DFT results

HSE06 gives vacant O site near the boundary between non-crystalline Al₂O₃ and non-crystalline SiO₂ (interface 1, depth 5.2 Å into a-Al₂O₃, 4 aluminum neighbors) (remark: one site in one model; a metastable level; the glass itself may hold the carrier; not converged with the cell's size; this method missed its lab check; includes rebonding) a vertical CTL (-1 → -2) referenced to the VBM of a-Al₂O₃ of 6.38 eV, a Franck-Condon shift in the final state of the -1 → -2 charge transition of 1.61 eV, a vertical CTL (-2 → -1) referenced to the VBM of a-Al₂O₃ of 3.52 eV, a Franck-Condon shift in the final state of the -2 → -1 charge transition of 1.25 eV and a 1D configuration coordinate offset ΔQ, charge states -1/-2 of 7.8 amu^½ Å.